First-principles data

Ge dangling bond (backed by three O) with P in place of the Ge near the interface of GeO2 on Ge(001), distance from interface 2 into the amorphous GeO₂: 3.6 Å by HSE06 (remark: one site in one model) -> total spin magnetic moment (q = +1) 1 μB, d_min of the P atom (bond to O, q = +1) 1.522 angstrom, IAO charge of the P atom, charge state +1 1.76 e, maximum on-site spin moment from Hirshfeld partitioning, on P, charge state +1 0.58 μB
Al adatom on the Se side of free-standing monolayer Janus 2H-WSSe by HSE06 (remark: such sites, shapes and spins missed their lab check) -> total magnetic moment (spin only) in charge state +1 0.0 μB, nearest-neighbour Al–Se distance in charge state +1 2.76 angstrom, elevation of the aluminum atom above the sheet's outer plane of atoms with charge +1 2.00 angstrom, Bader charge on Al (q = +1) 0.88 e, total magnetic moment (spin only) in charge state 0 1 μB, nearest-neighbour Al–Se distance in charge state 0 2.73 angstrom
In on Al's site near the interface of Al2O3 on As-terminated In0.5Ga0.5As(001), in amorphous Al₂O₃, 5.1 Å from interface 1, where the upper (001) face of In₀.₅Ga₀.₅As, terminated by As, meets Al₂O₃, with 5 bonds to O by HSE06 (remark: one site in one model) -> total spin magnetic moment (q = -2) 0.00 μB, d_min of the In atom (bond to O, q = -2) 2.114 angstrom, IAO charge of the In atom, charge state -2 0.72 e
near-interface Ga dangling bond (three N neighbours) with an extra S, SiO₂ on polar-face GaN, SiO₂/GaN interface 1, gallium-polar (0001) orientation of the GaN, 0.7 Å into the GaN by HSE06 (remark: one site in one model; the passivant doesn't stay bonded at the defect; the defect moves or rebonds away from this site; its rebonding leaves an atom further out short of a bond; its depth differs with its charge) -> total spin magnetic moment (q = +4) 1 μB, d_min of the S atom (bond to O, q = +4) 1.541 angstrom, IAO charge of the S atom, charge state +4 1.70 e, maximum on-site spin moment from Hirshfeld partitioning, on Ga, charge state +4 0.44 μB
Al on In's site with added F near the interface of amorphous HfO2 on amorphous In2O3, 6.7 Å into the amorphous In2O3 from interface 1 by HSE06 (remark: one site in one model) -> total spin magnetic moment (q = 0) 1 μB, maximum on-site spin moment from Hirshfeld partitioning, on O, charge state 0 0.66 μB
C dangling bond (backed by three Si, a C adatom over a second-layer C) with P in place of the C near the interface of SiO2 on the polar faces of 4H-SiC, 0.4 Å into the amorphous SiO₂ from interface 1, the Si face (0001) of 4H-SiC against SiO₂ by HSE06 (remark: one site in one model) -> total spin magnetic moment (q = +2) 0.00 μB, d_min of the P atom (bond to C, q = +2) 2.059 angstrom, IAO charge of the P atom, charge state +2 0.14 e
one F atom on a free-standing trigonal prismatic (1H) WSe₂ monolayer with one top-plane Se atom removed, where it lands from above by rev-vdW-DF2 on r2SCAN+rVV10 geometries -> net spin magnetic moment μ_s 1 μB
one Br atom on free-standing monolayer h-BN with an O-substituted single B vacancy (its 3 rim atoms replaced by O), in its as-landed position by RPBE-D3(0) on r2SCAN+rVV10 geometries -> net spin magnetic moment μ_s 1 μB
oxygen vacancy (V_O) in the vicinity of the Al₂O₃/Al₀.₂₅Ga₀.₇₅N(0001) interface, amorphous Al₂O₃ on Al₀.₂₅Ga₀.₇₅N(0001) (Ga face), interface no. 1, 3.1 Å from the interface into the Al₂O₃, site with 3 Al nearest neighbours by HSE06 (remark: one site in one model) -> total spin magnetic moment (q = +1) 1 μB, shortest Al-Al distance across the vacancy in charge state +1 3.33 angstrom, maximum on-site spin moment from Hirshfeld partitioning, on Al, charge state +1 0.38 μB
N dangling bond backed by two Si in which S replaces the N, near the interface of Si₃N₄ on Si(001), distance from interface 1 into the amorphous Si₃N₄: 0.4 Å by HSE06 (remark: one site in one model; its depth differs with its charge) -> total spin magnetic moment (q = +2) 0.00 μB, d_min of the S atom (bond to N, q = +2) 1.788 angstrom, IAO charge of the S atom, charge state +2 0.05 e
an O vacancy with added H near the interface of amorphous HfO2 on amorphous Al2O3, 1.9 Å into the amorphous Al2O3 from interface 1 by HSE06 (remark: one site in one model; the passivant doesn't stay bonded at the defect) -> total spin magnetic moment (q = +2) 1 μB, d_min of the H atom (bond to O, q = +2) 0.984 angstrom, IAO charge of the H atom, charge state +2 0.37 e, maximum on-site spin moment from Hirshfeld partitioning, on Al, charge state +2 0.41 μB
an N dangling bond (backed by two Ga and one Al) with O in place of the N near the interface of Si3N4 on the polar faces of Al0.25Ga0.75N, 1.1 Å into the Al0.25Ga0.75N from interface 2, the N face, (000-1), of Al0.25Ga0.75N against Si3N4 by HSE06 (remark: one site in one model) -> total spin magnetic moment (q = 0) 0.00 μB, d_min of the O atom (bond to Al, q = 0) 1.818 angstrom, IAO charge of the O atom, charge state 0 -0.80 e
one O₂ molecule on free-standing pristine monolayer InSe, at the maximum of the minimum-energy path through the sheet by HSE06-D3(BJ) on r2SCAN+rVV10 geometries (remark: the gas bonds to the opening on its way, and may stay there; the molecule can also react with the sheet) -> net spin magnetic moment μ_s 2 μB, calculated band gap at Γ for a periodic sheet of 64 atoms 1.02 eV
N vacancy near the interface of SiO2 on Si3N4 (model 2), distance to interface 2 = 2.2 Å, in a-Si₃N₄, Si coordination number 3 by HSE06 (remark: one site in one model) -> total spin magnetic moment (q = -2) 1 μB, shortest Si-Si distance across the vacancy in charge state -2 3.44 angstrom, maximum on-site spin moment from Hirshfeld partitioning, on Si, charge state -2 0.46 μB
oxygen vacancy near the SiO₂/Si(111) interface, distance to interface 1 = 4.5 Å, in a-SiO₂, Si coordination number 2 by HSE06 (remark: one site in one model) -> total spin magnetic moment (q = +1) 1 μB, shortest Si-Si distance across the vacancy in charge state +1 3.79 angstrom, maximum on-site spin moment from Hirshfeld partitioning, on Si, charge state +1 0.64 μB
N_O near the a-Al₂O₃/a-InGa₃Zn₂O₈ interface, mixed Ga/In/Zn coordination (1/2/1), 6.3 Å inside a-InGa₃Zn₂O₈ from interface 1 by HSE06 (remark: one site in one model) -> total spin magnetic moment (q = +5) 0.00 μB, d_min of the N atom (bond to O, q = +5) 1.214 angstrom, IAO charge of the N atom, charge state +5 0.38 e
extra O atom at an interstitial site near the amorphous Al₂O₃/amorphous InGaZn₄O₇ interface, d = 0.1 Å from interface 1 into a-Al₂O₃, bonding: 2 O (q = +2), 2 Al + 3 Zn (q = -2) by HSE06 (remark: one site in one model; its depth differs with its charge) -> total spin magnetic moment (q = +2) 0.00 μB, nearest-neighbor distance of the O atom, to O, charge state +2 1.414 angstrom, IAO charge of the O atom, charge state +2 -0.02 e
an O vacancy with added H near the interface of amorphous Al2O3 on amorphous SiO2, 1.7 Å into the amorphous SiO2 from interface 1 by HSE06 (remark: one site in one model; the passivant doesn't stay bonded at the defect) -> total spin magnetic moment (q = +3) 0.00 μB, d_min of the H atom (bond to O, q = +3) 0.967 angstrom, IAO charge of the H atom, charge state +3 0.43 e
H_i near the SiO₂/Si-strained Si₀.₅Ge₀.₅(001) interface, in Si₀.₅Ge₀.₅, 4.0 Å from interface 2, bonds to 2 Si in charge state +1, to 1 Si in charge state -1 by HSE06 (remark: one site in one model; its depth differs with its charge) -> total spin magnetic moment (q = +1) 0.00 μB, d_min of the H atom (bond to Si, q = +1) 1.582 angstrom, IAO charge of the H atom, charge state +1 -0.19 e
additional yttrium atom in an amorphous Si-rich SiN:H matrix with 13 atomic percent hydrogen, net charge +1, mean of the cells by r2SCAN (remark: the glass is a bond-switching model) -> total spin magnetic moment at the top of the migration barrier 0.0 μB, distance from Y to its nearest atom at the transition state of migration 2.05 angstrom, transition-state strain energy of the glass matrix for migration 6.06 eV
V_O–N complex near the a-HfO₂/a-InGa₃Zn₂O₈ interface, distance from interface 2 into the amorphous HfO₂: 0.1 Å by HSE06 (remark: one site in one model; the passivant doesn't stay bonded at the defect; its depth differs with its charge) -> total spin magnetic moment (q = +5) 0.00 μB, d_min of the N atom (bond to O, q = +5) 1.217 angstrom, IAO charge of the N atom, charge state +5 0.29 e
O vacancy plus S close to the interface between orthorhombic-phase Hf₀.₅Zr₀.₅O₂(100) and amorphous SiO₂, in orthorhombic Hf₀.₅Zr₀.₅O₂, 0.3 Å from interface 1 by HSE06 (remark: one site in one model) -> total spin magnetic moment (q = +1) 1 μB, d_min of the S atom (bond to Hf, q = +1) 2.493 angstrom, IAO charge of the S atom, charge state +1 -0.23 e, maximum on-site spin moment from Hirshfeld partitioning, on S, charge state +1 0.65 μB
N_O near the a-SiO₂/a-InGaZnO₄ interface, mixed In/Si/Zn coordination (1/1/1), 0.3 Å inside a-SiO₂ from interface 1 by HSE06 (remark: one site in one model; its depth differs with its charge) -> total spin magnetic moment (q = +5) 0.00 μB, d_min of the N atom (bond to O, q = +5) 1.224 angstrom, IAO charge of the N atom, charge state +5 0.35 e
interstitial oxygen close to the interface between Al₂SiO₅ and GaN(0001), 0.4 Å into the amorphous Al2SiO5 from interface 2, the N face, (000-1), of GaN against Al2SiO5, bonded to 1 H + 1 N at charge 0, bonded to 2 Al at charge -2 by HSE06 (remark: one site in one model; the defect moves or rebonds away from this site) -> total spin magnetic moment (q = 0) 0.00 μB, d_min of the O atom (bond to H, q = 0) 0.983 angstrom, IAO charge of the O atom, charge state 0 -0.45 e
a Ge vacancy near the interface of Al2O3 on Ge(001), 7.6 Å into the Ge from interface 1, the upper (001) face of Ge against Al2O3, at a site bonded to 4 Ge by HSE06 (remark: one site in one model) -> total spin magnetic moment (q = -4) 0.00 μB, shortest Ge-Ge distance across the vacancy in charge state -4 2.98 angstrom
interstitial H near the interfaces of the ZrO₂/SiO₂/Si(001) structure, 0.7 Å into amorphous SiO₂ from interface 2 = first SiO₂/ZrO₂ boundary, +1 state bonded to 1 O, -1 state bonded to 1 Si by HSE06 (remark: one site in one model) -> total spin magnetic moment (q = +1) 0.00 μB, d_min of the H atom (bond to O, q = +1) 0.961 angstrom, IAO charge of the H atom, charge state +1 0.43 e
V_P close to the coherent In₀.₅Ga₀.₅P/GaAs(001) heterointerface, In₀.₅Ga₀.₅P strained to GaAs, In₀.₅Ga₀.₅P side of interface 1, d = 6.3 Å, NN = 2 Ga + 2 In by HSE06 (remark: one site in one model) -> total spin magnetic moment (q = -1) 0.00 μB, closest Ga···In approach across the vacancy at charge state -1 2.90 angstrom
O vacancy with 2 La in place of Hf and Zr beside it near the interface of orthorhombic Hf0.5Zr0.5O2(100) on amorphous Al2O3, distance from interface 1 into the amorphous Al₂O₃: 0.0 Å by HSE06 (remark: one site in one model) -> total spin magnetic moment (q = -1) 1 μB, maximum on-site spin moment from Hirshfeld partitioning, on La, charge state -1 0.21 μB
one Se atom on free-standing monolayer h-BN with a four-atom hole (one N and its three neighbours) whose 6 rim atoms are replaced by O, at the maximum of the minimum-energy path through the sheet by HSE06-D3(BJ) on r2SCAN+rVV10 geometries -> net spin magnetic moment μ_s 2 μB, calculated band gap at Γ for a periodic sheet of 68 atoms 2.95 eV
Ru interstitial inside the layer of free-standing monolayer 2H-MoS₂ by HSE06 (remark: the same atoms are lower as another defect; such sites, shapes and spins missed their lab check) -> total magnetic moment (spin only) in charge state +1 3 μB, nearest-neighbour Ru–S distance in charge state +1 2.20 angstrom, Bader charge on Ru (q = +1) 0.26 e, total magnetic moment (spin only) in charge state 0 2 μB, nearest-neighbour Ru–S distance in charge state 0 2.20 angstrom, Bader charge on Ru (q = 0) 0.28 e
C on O's site with added H near the interface of amorphous SiO2 on β-Ga2O3(-201), 3.2 Å into β-Ga₂O₃ from interface 1 by HSE06 (remark: one site in one model) -> total spin magnetic moment (q = +1) 0.00 μB
one C atom on ML h-BN (freestanding, no defects), in its as-landed position by RPBE-D3(0) on r2SCAN+rVV10 geometries -> net spin magnetic moment μ_s 2 μB